Calculated properties

compound & space group & theory & density of states at the Fermi level [per eV per atom] \\
\hline
monoclinic Hf-Ni compound Hf2Ni & C2/m, No. 12 & r2SCAN & 0.86 \\